First-principles data

* coesite (SiO2) (C2/c): r2SCAN κph,a (300 K, r2SCAN BTE) 9.39 W/mK, lattice thermal conductivity along the b axis at 300 K (BTE, r2SCAN) 6.96 W/mK, κL,c(300 K) from DFT (r2SCAN) + phonon BTE 9.23 W/mK, phonon MFP at 50% of cumulative κL at 300 K from the Boltzmann transport equation with r2SCAN 46.2 nm, average lattice thermal conductivity κL at 300 K without isotope scattering (Boltzmann transport equation, r2SCAN) 9.06 W/mK, four-phonon contribution to the total scattering rate of heat-carrying phonons at 300 K (BTE, r2SCAN) 15.0 %; vs experiment: SiO2 (phase not stated): thermal conductivity = 10.4 W/(m K) (single crystal, along c, 300 K); SiO2 (quartz, P3121): thermal conductivity = 0.0621 W/(cm K) (single crystal, in the basal plane, 300 K, recommended values, high purity)